Computed values

Calculations on Al$_{2}$CO(101) (space group I-42d, No. 122) with r²SCAN yield a surface formation energy of 2.22 J/m^2.
Calculations on the (110) surface of InGa3Ge2S2 (space group P2221) with r²SCAN yield a surface formation energy of 0.60 J/m^2.